At the LDA level, (Bi, F) co-doped rutile TiO2 with 1 Bi replacing Ti and 1 F replacing O in 8 formula units (lowest arrangement found, stress-free, space group Cm, the ideal rutile cell's axes a ≤ b) (remark: the same calculation in r2SCAN+rVV10 missed its lab check; undoped rutile TiO2 comes out much too soft) shows a ratio of the soft-mode dielectric strength to the ionic permittivity along c of 0.42.